Simulation summary

crystal	space group	system	functional	remark	result
Ti4V2Co5Ir	#8	-	r²SCAN	-	volume per atom 13.2 Å3/atom
Y6Ga2Al	P-62m	neutral Y vacancy (12-fold site), 27-atom cell, from the pure elements	r2SCAN+SOC	doubtful: it includes the strain energy of another functional's geometry	defect formation energy 1.64 eV
U2N2Te	#139	-	r2SCAN+SOC	-	electronic DOS in a window of about ±0.2 eV centered on the Fermi energy 0.763 states/eV per atom; largest atomic spin magnetic moment 1.850 μ_B; largest orbital moment magnitude on any atom 1.164 μ_B
MnVSn2Se8	P-1	-	BEEF-vdW	not the ground state; doubtful: it relaxed to a cell whose proportions differ from the given one's by over 8%	net magnetization 0.31 Bohr magnetons per atom